* amorphous SiO2 with 4.1 OH per nm², tricarbonyl(cycloheptatriene)molybdenum adsorbed on a full inhibitor layer of bis(dimethylamino)dimethylsilane (bound by SiMe2(NMe2)2 + H* → SiC4H12N* + C2H7N; 2.1 per nm²), less one molecule per cell,, 1.45 nm² cell, gas at 10 Pa: transition-state theory on optB88-vdW//r2SCAN+rVV10 (remark: not checked against measurements; one patch of a glass that a learned potential made; the reference layer relaxed to a lower form; the slab has a lower form; with estimated vibrations) log10 θ_mol,eq (fractional, non-reactive) at 250 °C -4.9